According to r2SCAN+D4, Al$_2$ZrTe$_6$ in Pm, #6 has an average volume per atom of 34.3 A^3/atom.
According to r2SCANh, chalcopyrite CdSnP2 in I-42d has a formation energy per atom of -0.19 eV atom⁻¹. As measured, it has a formation enthalpy of -89.8 kJ/mol.
At the r²SCAN level, CuCr$_2$Se$_2$SCl in P4$_1$, #76 shows a ρ$_{calc}$ of 4.83 g/cm3, an energy above the convex hull of competing phases of 8 meV/atom and a cohesive energy of 3.77 eV atom⁻¹.
At the G0W0 with the Bethe-Salpeter equation (from r2SCAN) level, NaMg$_2$PCl$_2$ in P-3m1, #164 shows a lowest direct exciton energy (G0W0+BSE) of 4.03 eV and a calculated excitonic binding energy entering the optical bandgap of 0.30 eV.
According to r2SCAN+U, FeCrO$_4$F in C2/c, #15 has a formation energy per atom of -1.83 eV atom⁻¹.
According to PBE, Sr8LaRh in R-3m has a formation energy per atom of -0.10 eV atom⁻¹.
At the r²SCAN level, CsAg$_2$F$_7$ in C2/c, #15 shows a net magnetization of 0.00 μB/atom.
At the HSE06 level, SrCa$_2$Br$_6$ in P321, #150 shows a calculated band gap of 5.76 eV.